Computed values

* Na4IrO4 [I4/m]: GGA-PBEsol (remark: doubtful: a missing or small moment may come from starting with too little spin, or none) mean nearest-neighbour (NN) distance of iridium for a coordination number of 4 1.915 Å